trigonal HgZnS2 (P3m1) / DFT (PBEsol) / direction-averaged hole mass mh (harmonic mean) 0.173 m0 / G_VRH 22.31 GPa / Young's modulus (Voigt–Reuss–Hill average) 60.20 GPa / stiffness matrix element C11 91.12 GPa / stiffness matrix element C12 50.83 GPa
tetragonal VNbO4 (I41md), (110) facet, 4.7 Å thick layer / WC / magnetic moment 0.3 μB per atom
rhombohedral Bi2Se3 (R-3m), sheet, 1 layer / DFT-LDA / E_form -0.3 eV/atom
monoclinic HfZrTi2Ge2Si6 (C2) / DFT (PBEsol) / average volume per atom 15 Å3/atom
tetragonal Cd2ZnS3 (I-4m2), (100) facet, 8.1 Å thick layer / r2SCAN+D3(BJ) (remark: doubtful: it includes the strain energy of another functional's geometry) / surface energy per unit area 0.6 J m-2
TiW2 (Fmmm), (100) surface, 4.8 Å film / DFT (PBE) / DOS near EF (about ±0.2 eV) 1.123 states/eV per atom
Sr2AuC, slab cut parallel to the (001) plane, ~10 Å thick, outermost Au replaced by Al / DFT (PBEsol) / ⟨dNN⟩ 2.460 Å / vertical distance between the top and bottom atoms 9.434 Å / nearest-neighbour distance from a substitution site to the rest of the slab 1.906 Å
orthorhombic SiSn (Pmma) / DFT (r2SCAN) / calculated VBM–CBM gap 0.0 eV